compound  symmetry  case  functional  remark  result
Al(CH3CH(CH2)CH3)2(CH3CH(CH3)O) adsorbed on Al-terminated Al3Ti(110)  -  -  rev-vdW-DF2  this method missed its lab check on binding energies; some starts fell apart, so it may be short-lived  harmonic free energy of adsorption at 10 Pa (200 °C) -0.52 eV; harmonic free energy of adsorption at 10 Pa (300 °C) -0.22 eV; harmonic free energy of adsorption at 10 Pa (400 °C) 0.08 eV
hydroxylated monoclinic HfO2(-111), with 2.3 terminal OH and 2.3 bridging OH per nm²  -  C atom (bonded to 2 H, N and C) of intact adsorbed (3-aminopropyl)triethoxysilane, coverage 0.76 per nm²  PBEsol ΔSCF on r2SCAN+rVV10 geometries  not checked against measurements; partly dissociated, with a bond stretched by over 18%; a bond of the surface opens  core-level C 1s binding-energy shift (relative to C bonded to 2 H, N and C in gaseous APTES) 0.04 eV
fluorite-type CoSi2  Fm-3m  Nb migration by the vacancy mechanism, path: the lowest for long-range travel, on Co's site, paired with a vacancy of Co  DFT (PBEsol)  a rival form or path lies close; not checked against measurements  lowest principal value of the saddle's elastic dipole less the ground state's orientation average (positive if it expands the crystal) -2.9 eV; middle principal value of the saddle's elastic dipole less the ground state's orientation average (positive if it expands the crystal) 7.6 eV; highest principal value of the saddle's elastic dipole less the ground state's orientation average (positive if it expands the crystal) 14.4 eV
W self-diffusion along the Σ19 (116)[1-10] symmetric tilt grain boundary in bcc W  -  -  RPBE  the same calculation in r2SCAN missed its lab check  formation energy of the W vacancy 1.20 eV; formation energy of the W self-interstitial 0.34 eV
isolated system of one neutral technetium atom and one neutral cadmium atom  -  lowest electronic state found, positive if the Cd end is positive  scalar-relativistic r2SCAN  -  dipole moment (2.4 Å apart) -0.29 D; dipole moment (2.6 Å apart) -0.19 D
gaseous Si(OtBu)  -  name: (tert-butoxo)silicon  r2SCAN-D4//ωB97X-D3(BJ)  not checked against measurements  vertical ionization energy 6.48 eV; adiabatic ionization energy 5.99 eV; vertical electron affinity 0.43 eV; adiabatic electron affinity 0.58 eV; anion vertical detachment energy 0.72 eV
(101) face of alpha-cristobalite SiO2 carrying 4.9 hydroxyls per square nanometre as single silanols  -  C atom (bonded to 3 H and N; one of 6 alike) of intact adsorbed Al(NMe2)3, coverage 0.61 per nm²  PBEsol ΔSCF on r2SCAN+rVV10 geometries  not checked against measurements; at best metastable, as a reacted form is lower  core-level C 1s binding-energy shift (relative to C bonded to 3 H and N in gaseous Al(NMe2)3) -0.23 eV
orthorhombic Sc3RhC4  Immm, #71  r2SCAN structure, axes a < b < c  DFT (PBEsol)  the lattice has imaginary phonons at 295 K in one or more functionals  mean Fermi velocity 4.19 ×10⁵ m/s